DFT results

1. PtAl₂ (platinum dialuminide) (Fm3̄m), bromine at an interstitial site, Br takes a site of Pt and pushes that atom out, under 1 bar each of HBr and H2, if no compound forms: RPBE on rescaled r2SCAN geometries (remark: not checked against measurements; the lowest interstitial has a host atom off its site, which may take a high barrier to reach; in the undisturbed crystal it would dissolve less, bind to vacancies much more strongly and perhaps move faster) base-10 logarithm of the solid solubility of bromine at 100 °C in atoms per matrix atom -30.8, base-10 logarithm of the solid solubility of bromine at 400 °C in atoms per matrix atom -18.9, base-10 logarithm of the solid solubility of bromine at 800 °C in atoms per matrix atom -13.3